Formula & Symmetry & Theory & VB1–VB2 splitting [eV] \\
\hline
Ni2In-type strontium hydride & - & DFT-r2SCAN & 1.21 \\
thallium bismuth scandium sulfide Tl$_3$BiSc$_2$S$_6$ & C2/m & DFT-r2SCAN & 0.88 \\
BaMgNiH4 & P213 & DFT-r2SCAN & 0.00 \\
SbH$_3$C$_2$O$_4$F$_6$ & Cc & r²SCAN+rVV10 & 0.00 \\
CsRb2TeF & P4/mmm & r²SCAN+rVV10 & 0.00 \\
C18H42N4O4 & P-1 & r²SCAN+rVV10 & 0.05 \\
F$_7$GeK$_3$ & P4/mbm & DFT-r2SCAN & 0.00 \\
AtO$_8$S$_2$Tl & C2/m & DFT-r2SCAN & 0.29 \\